Simulation summary

When AuSn₂Bi (Cmcm, no. 63) is calculated with r2SCAN+rVV10, the volume is 28 Å³ per atom.